Calculated properties

1. NaSrLaI6 (P-31c): r2SCAN E_form -1.7 eV per atom
2. Tl2O (P63/mmc): r2SCAN electronic contribution to the dielectric constant from r2SCAN 10.06
3. strontium disulfide (SrS2) (I4/mcm), temperature: 300, carriers: holes, doping: 19: r2SCAN ion-clamped dielectric constant passed to AMSET 5.0
4. O3TiTl2 (Cmcm): r2SCAN highest hole effective mass in any crystal direction 6.34 m_e, hole DOS mass 1.74 m_e, vertical energy spacing from the valence band edge to the next band below 1.75 eV, minimum splitting between the top two valence bands near the VBM 1.35 eV